1. Zr4IrZn intermetallic [I422]: r2SCAN small-sphere absorption in water over the 400–700 nm range 16 μm²/μm³, small-sphere absorption in water over the 700–1350 nm range 4.3 μm²/μm³
2. PaOTe [P4/nmm]: r2SCAN+rVV10 small-sphere absorption in water over the 400–700 nm range 11 μm²/μm³, small-sphere absorption in water over the 700–1350 nm range 5.8 μm²/μm³
3. ordered Zr2.5Ti2.5Ge3 [Amm2]: r2SCAN small-sphere absorption in water over the 400–700 nm range 14 μm²/μm³, small-sphere absorption in water over the 700–1350 nm range 4.7 μm²/μm³
4. VIr5 intermetallic [Cmmm]: r2SCAN small-sphere absorption in water over the 400–700 nm range 6.8 μm²/μm³, small-sphere absorption in water over the 700–1350 nm range 2.2 μm²/μm³